Computed values

At the r2SCAN+rVV10 level, C9H13CuN4S4 (P-1) shows an energy above the hull (EAH) of 241 meV per atom, an atomization energy per atom of 4.37 eV atom⁻¹ and a mass density of 1.83 g/cm3.